DFT results

At the MACE-MPA-0 (machine-learned potential) level, cubic TiPdNiSi in F4̄3m (remark: doubtful: the cell is unstable against strain in DFT) shows a stiffness matrix element C11 of 119.5 GPa, a stiffness matrix element C12 of 165.5 GPa and a stiffness matrix element C44 of 24.47 GPa.
According to MACE-MPA-0 (machine-learned potential), cubic HfAuPtZn in F4̄3m has a stiffness matrix element C11 of 166.1 GPa, a stiffness matrix element C12 of 115.3 GPa, a stiffness matrix element C13 of 146.0 GPa, a stiffness matrix element C33 of 149.6 GPa and a stiffness matrix element C44 of 38.20 GPa.